At the HSE06 level, Ba2GaOSr [P4/mmm] shows a bulk modulus B of 35 GPa. At the rigid-ion Morse (force field) level, the rock salt zinc oxide (1 1 0) surface [Fm-3m] (4.5-Å-thick slab) shows a surface formation energy of 1.98 J m⁻². According to r²SCAN, Mg substituting for Cu in Cu2SnTe3 [Cm] (1 in 10) has a D(E) averaged from about 0.4 eV below to about 0.4 eV above E_F of 0.287 states/eV per atom. According to SevenNet-0 (machine-learned potential), a neutral In vacancy in YInSe3 [P3m1] (35-atom cell, from the pure elements) (remark: doubtful: it includes the strain energy of another functional's geometry) has a formation enthalpy of 2.49 eV.